Computed values

1. Ga5Al3As8 [No. 160], Be atom occupying an Al lattice site (site 2 of 3), 1 in 9: PBEsol+D3 (remark: doubtful: it includes the strain energy of another functional's geometry) substitution energy 1.0 eV
2. VNi5In [P4/mmm], Mn substituting for Ni (10-fold site), 1 in 20: SevenNet-0 (machine-learned potential) substitution energy 0.2 eV
3. InGaAlN3 [No. 186], Ti atom occupying an In lattice site, 1 in 8: SevenNet-0 (machine-learned potential) substitution energy -3.9 eV
4. SrZn4Si3 [No. 123], Zr atom occupying a Sr lattice site, 1 in 4: DFT (r2SCAN) substitution energy 2.2 eV
5. Rb3MgH5 [No. 140], K atom occupying a Rb lattice site (8-fold site), 1 in 12: PBEsol+D3 (remark: doubtful: it includes the strain energy of another functional's geometry) substitution energy 0.0 eV
6. Ba2Ag2Se3 [No. 2], Pb atom occupying an Ag lattice site (site 2 of 2), 1 in 8: DFT-PBEsol substitution energy 1.1 eV
7. WCrMn4 [No. 216], Sb atom occupying a Cr lattice site, 1 in 4: DFT-PBEsol substitution energy 0.9 eV
8. TiCoNi2Al4 [P4/mmm], Hf substituting for Ti, 1 in 4: hybrid DFT (HSE06) substitution energy 0.5 eV
9. ditungsten trinitride [No. 194], As atom occupying a N lattice site (3-fold site), 1 in 24: DFT (LDA) (remark: doubtful: it includes the strain energy of another functional's geometry) substitution energy -0.4 eV
10. 2H-tantalum diselenide, Cu atom occupying a Ta lattice site, 1 in 8: DFT (LDA) (remark: doubtful: it includes the strain energy of another functional's geometry) substitution energy 3.0 eV
11. UNi4Zn [No. 216], Cu atom occupying a Zn lattice site, 1 in 4: DFT-PBEsol substitution energy 0.2 eV
12. HfSn3S5Se3 [Cm], I substituting for Se (site 2 of 3), 1 in 6: hybrid DFT (HSE06) (remark: doubtful: it includes the strain energy of another functional's geometry) substitution energy 0.4 eV
13. Ba4Au3Zn [No. 25], In atom occupying a Zn lattice site, 1 in 4: r2SCAN+SOC substitution energy -0.5 eV
14. titanium disulfide [No. 141], Ag atom occupying a Ti lattice site, 1 in 8: SevenNet-0 (machine-learned potential) substitution energy 5.0 eV
15. AgCuFe2O4 [No. 187], Au atom occupying an Ag lattice site, 1 in 4: BEEF-vdW (remark: doubtful: it includes the strain energy of another functional's geometry) substitution energy 0.1 eV
16. wolframite-type indium vanadate [No. 13], Ca atom occupying an In lattice site, 1 in 4: rSCAN (remark: doubtful: it includes the strain energy of another functional's geometry) substitution energy -1.4 eV
17. Ta2Nb4C3 [No. 8], W atom occupying a Nb lattice site (site 4 of 4), 1 in 12: MS0 (remark: doubtful: it includes the strain energy of another functional's geometry) substitution energy 0.7 eV
18. fluorite-type platinum dialuminide [No. 225], Bi atom occupying a Pt lattice site, 1 in 16: DFT-PBEsol substitution energy 3.0 eV
19. Pb4SnS3Se2 [No. 8], Cl atom occupying a Se lattice site (next to 6 Pb), 1 in 6: DFT (LDA) substitution energy -0.5 eV
20. Pd2Ni [No. 12], Co atom occupying a Pd lattice site (12-fold site), 1 in 24: DFT-PBEsol substitution energy 0.1 eV
21. ScGeO [No. 129], Cl atom occupying an O lattice site, 1 in 8: DFT (LDA) (remark: doubtful: it includes the strain energy of another functional's geometry) substitution energy 4.7 eV
22. Zr5Al3N [No. 193], C atom occupying a N lattice site, 1 in 4: DFT-PBEsol substitution energy 2.1 eV
23. MgCoGe [No. 129], Ir atom occupying a Co lattice site, 1 in 8: hybrid DFT (HSE06) substitution energy -1.2 eV
24. bcc indium, substitutional Na impurity, 1 in 32: MACE-MPA-0 (machine-learned potential) substitution energy -0.4 eV